When Th2SeS3 (P21/m) is calculated with rev-vdW-DF2 (remark: the crystal is unstable), the ΔE for S(s) release is 2.12 eV atom⁻¹.
When orthorhombic LuAcS3 (No. 62) is calculated with r2SCAN+rVV10 (remark: the crystal is unstable), the ΔE for S(s) release is 3.50 eV atom⁻¹.
When trigonal CuScS2 (No. 156) is calculated with DFT (r2SCAN), the ΔE for S(s) release is 0.96 eV atom⁻¹ and the first-step mass loss due to S release is 9.3 %.
When orthorhombic RbCuZrS3 (No. 63) is calculated with DFT (r2SCAN), the ΔE for S(s) release is 1.80 eV atom⁻¹ and the first-step mass loss due to S release is 6.4 %.
We ran DFT (r2SCAN) on orthorhombic KCuThS3 (No. 63) and found that its ΔE for S(s) release is 1.48 eV atom⁻¹ and its first-step mass loss due to S release is 3.7 %.
When orthorhombic RbCuHfS3 (No. 63) is calculated with DFT (r2SCAN), the ΔE for S(s) release is 1.76 eV atom⁻¹ and the first-step mass loss due to S release is 4.3 %.
We ran DFT (r2SCAN) on monoclinic LiSc5S8 (No. 12) (remark: the crystal is unstable) and found that its ΔE for S(s) release is 1.26 eV atom⁻¹.
When monoclinic Na2ZrS3 (No. 12) is calculated with rev-vdW-DF2, the ΔE for S(s) release is 2.34 eV atom⁻¹ and the first-step mass loss due to S release is 13.7 %.